PBE+D4 predicts that an isolated sheet of GaInSe3 [R3m] (1 layer) has a mh* (harmonic average over directions) of 0.557 m_e.
DFT-LDA gives CdHgS3Zn [P3m1] (remark: doubtful: the gap is so narrow that the bands may be inverted) a mh* (harmonic average over directions) of 0.091 m_e.
GGA-PBE predicts that ordered In0.5Al0.375Ga0.125N [Pm] has a mh* (harmonic average over directions) of 0.392 m_e and an enthalpy of mixing ΔH_mix from the Pm end members InGaN2 and InAlN2 of -2.773 meV per atom.
r2SCAN+D3(BJ) gives ordered Ga0.25Al0.75Sb0.25As0.75 [Amm2] a mh* (harmonic average over directions) of 0.221 m_e.